formula	case	theory	remark	result
amorphous indium zinc oxide with an atomic In:Zn ratio of 1:1	O atom (bonded to 3 In; 1.62 Å from the defect) at interstitial H (charge -1; as a hydroxyl; nearest metals In at 2.5 Å, In at 2.7 Å, In at 2.8 Å, In at 2.8 Å and In at 3.1 Å)	DFT (r2SCAN)	such values missed their lab check; a learned potential made the glass; it may ionize in a larger cell; metals trap two of the electrons, and in HSE06 such forms are almost never as stable as charge +1	quadrupole coupling C_Q of ¹⁷O 3.55 MHz; field-gradient asymmetry η 0.21
amorphous In-Zn oxide (In:Zn = 2:1)	O atom (bonded to 2 In and 2 Zn at 1.98 to 2.27 Å), defect-free, quenched sample 4	HSE06 on r2SCAN geometries	such values missed their lab check; a learned potential made the glass; the sign means little, as η is near 1	quadrupole coupling C_Q of ¹⁷O -2.77 MHz
amorphous InGaZnO4 cooled from the melt at 3 K/ps	O atom (bonded to 1 In, 1 Ga and 1 Zn; 3.12 Å from the defect) at an O vacancy (charge +2; the missing O was bonded to 2 Ga and 2 Zn; nearest metals Ga at 2.1 Å, Zn at 2.2 Å, Zn at 2.3 Å, Ga at 2.4 Å and In at 3.4 Å)	LAK on r2SCAN geometries	such values missed their lab check; a learned potential made the glass	quadrupole coupling C_Q of ¹⁷O 4.61 MHz
Ga2O3 in the amorphous state	O atom (bonded to 3 Ga at 1.86 to 1.90 Å) (the 2nd highest in coupling of 4 such), quenched sample no. 7, free of defects	HSE06 on r2SCAN geometries	such values missed their lab check; a learned potential made the glass	quadrupole coupling C_Q of ¹⁷O 6.20 MHz
amorphous multicomponent oxide with In, Ga and Zn cations in a mole ratio of 2:1:3	O atom (bonded to 1 In, 1 Ga and 1 Zn; 3.00 Å from the defect) at an O vacancy holding one H (charge -1; as H on metal; the missing O was bonded to 2 In and 2 Zn; nearest metals In at 1.4 Å, In at 2.3 Å, Zn at 2.4 Å, Zn at 3.1 Å and Zn at 3.1 Å)	HSE06 on r2SCAN geometries	such values missed their lab check; a learned potential made the glass; it may ionize in a larger cell; metals trap two of the electrons, and in HSE06 such forms are almost never as stable as charge +1	quadrupole coupling C_Q of ¹⁷O 5.09 MHz
amorphous indium zinc oxide with an atomic In:Zn ratio of 1:5	O atom (bonded to 2 In and 2 Zn; 2.91 Å from the defect) at interstitial H (charge -1; as H on metal; nearest metals In at 1.8 Å, Zn at 2.7 Å, In at 2.8 Å, Zn at 2.9 Å and Zn at 2.9 Å)	LAK on r2SCAN geometries	such values missed their lab check; a learned potential made the glass; usually not the lowest form at this charge; includes a lasting rearrangement of the glass	quadrupole coupling C_Q of ¹⁷O -2.91 MHz
amorphous multicomponent oxide with In, Ga and Zn cations in a mole ratio of 2:1:2	O atom (bonded to 2 In and 1 Ga; 3.59 Å from the defect) at interstitial H (charge -1; as a hydroxyl; nearest metals Ga at 2.3 Å, Ga at 2.5 Å, Ga at 2.6 Å, Zn at 2.6 Å and In at 2.6 Å)	DFT (r2SCAN)	such values missed their lab check; a learned potential made the glass; metals trap two of the electrons, and in HSE06 such forms are almost never as stable as charge +1; includes a lasting rearrangement of the glass	quadrupole coupling C_Q of ¹⁷O 6.01 MHz; field-gradient asymmetry η 0.18
amorphous multicomponent oxide with In, Ga and Zn cations in a mole ratio of 3:2:1	O atom (bonded to 4 In; 2.77 Å from the defect) at an O vacancy holding one H (charge +1; as H on metal; the missing O was bonded to 3 In; nearest metals In at 2.0 Å, In at 2.5 Å, In at 3.2 Å, In at 3.3 Å and Ga at 3.5 Å)	DFT (r2SCAN)	such values missed their lab check; a learned potential made the glass	quadrupole coupling C_Q of ¹⁷O -2.69 MHz; field-gradient asymmetry η 0.34
amorphous gallium zinc oxide with an atomic Ga:Zn ratio of 5:1	O atom (bonded to 3 Ga; 3.36 Å from the defect) at an O vacancy holding one H (charge +1; as H on metal; the missing O was bonded to 3 Ga; nearest metals Ga at 1.7 Å, Ga at 1.8 Å, Ga at 2.6 Å, Ga at 3.3 Å and Ga at 3.4 Å)	DFT (r2SCAN)	such values missed their lab check; a learned potential made the glass; includes a lasting rearrangement of the glass	quadrupole coupling C_Q of ¹⁷O 6.56 MHz; field-gradient asymmetry η 0.25
In2O3 in the amorphous state	O atom (bonded to 3 In; 2.78 Å from the defect) at interstitial H (charge -1; as a hydroxyl; nearest metals In at 2.6 Å, In at 2.7 Å, In at 2.7 Å, In at 2.9 Å and In at 2.9 Å)	DFT (r2SCAN)	such values missed their lab check; a learned potential made the glass; metals trap two of the electrons, and in HSE06 such forms are almost never as stable as charge +1; includes a lasting rearrangement of the glass	quadrupole coupling C_Q of ¹⁷O 2.34 MHz; field-gradient asymmetry η 0.61
amorphous indium gallium oxide with an atomic In:Ga ratio of 3:1	O atom (bonded to 1 In and 2 Ga at 1.80 to 2.09 Å), quenched sample no. 7, free of defects	DFT (r2SCAN)	such values missed their lab check; a learned potential made the glass	quadrupole coupling C_Q of ¹⁷O 3.89 MHz; field-gradient asymmetry η 0.70
amorphous In-Zn oxide (In:Zn = 1:2)	O atom (neighbours Zn at 1.91 Å (which has 4 O), Zn at 1.98 Å (5 O), In at 2.06 Å (3 O); 1.89 Å from the defect) at an O vacancy with one H 4.2 Å away (charge -1; as H on metal; the missing O was bonded to 2 In and 2 Zn; the metals nearest to the vacant site are In at 1.6 Å, Zn at 2.0 Å, Zn at 2.5 Å, In at 3.1 Å and Zn at 3.3 Å)	HSE06 on r2SCAN geometries	such values missed their lab check; a learned potential made the glass; it may ionize in a larger cell; metals trap two of the electrons, and in HSE06 such forms are almost never as stable as charge +1	quadrupole coupling C_Q of ¹⁷O 4.98 MHz; field-gradient asymmetry η 0.48
amorphous indium gallium oxide with an atomic In:Ga ratio of 1:5	O atom (bonded to 3 Ga; 3.18 Å from the defect) at an O vacancy (charge +2; the missing O was bonded to 3 Ga; nearest metals Ga at 2.1 Å, Ga at 2.5 Å, Ga at 2.8 Å, Ga at 3.1 Å and Ga at 3.2 Å)	LAK on r2SCAN geometries	such values missed their lab check; a learned potential made the glass	quadrupole coupling C_Q of ¹⁷O 5.00 MHz
amorphous In-Ga oxide (In:Ga = 2:1)	O atom (bonded to 1 In and 2 Ga; 2.41 Å from the defect) at an O vacancy holding one H (charge -1; as H on metal; the missing O was bonded to 1 In and 2 Ga; nearest metals In at 1.5 Å, Ga at 2.1 Å, Ga at 2.1 Å, In at 3.2 Å and Ga at 3.4 Å)	HSE06 on r2SCAN geometries	such values missed their lab check; a learned potential made the glass; the structure isn't a minimum in HSE06; it may ionize in a larger cell; metals trap two of the electrons, and in HSE06 such forms are almost never as stable as charge +1	quadrupole coupling C_Q of ¹⁷O 5.90 MHz
amorphous In-Ga-Zn oxide (In:Ga:Zn = 10:1:1)	O atom (bonded to 4 In; 2.56 Å from the defect) at interstitial H (charge -1; as H on metal; nearest metals Ga at 1.6 Å, In at 2.9 Å, In at 3.1 Å, Zn at 3.2 Å and In at 3.3 Å)	HSE06 on r2SCAN geometries	such values missed their lab check; a learned potential made the glass; the structure isn't a minimum in HSE06; usually not the lowest form at this charge	quadrupole coupling C_Q of ¹⁷O -3.01 MHz
amorphous multicomponent oxide with In, Ga and Zn cations in a mole ratio of 5:1:3	O atom (neighbours Zn at 1.91 Å (which has 4 O), Zn at 1.93 Å (4 O), In at 2.12 Å (4 O); 2.85 Å from the defect) at an O vacancy holding two H (charge 0; as two H on metals; the missing O was bonded to 2 In, 1 Ga and 1 Zn; nearest metals Zn at 2.1 Å, Ga at 2.1 Å, In at 2.2 Å, In at 2.3 Å and In at 3.4 Å)	DFT (r2SCAN)	such values missed their lab check; a learned potential made the glass	quadrupole coupling C_Q of ¹⁷O 4.38 MHz; field-gradient asymmetry η 0.29